Simulation summary

Q: What does HSE06 give for a (10-10)-oriented Mg2MnPd3 surface (space group P-3m1) (3.8-Å-thick slab) (remark: not the ground state)?
A: The calculated VBM–CBM gap is 0.00 eV.

Task: estimate the HSE06 result for a (11-20)-oriented ScAgTe2 surface (space group R3m) (8.4-Å-thick slab).
Answer: calculated VBM–CBM gap 1.83 eV

Q: What does DD-PBE0 give for ordered Hf0.5Zr0.5Cl2 (space group Pm)?
A: The calculated VBM–CBM gap is 1.30 eV.

Task: estimate the HISS result for a 2D slab of GeO (germanium(II) oxide) (space group Pmn21) (layer number N = 1).
Answer: calculated VBM–CBM gap 4.25 eV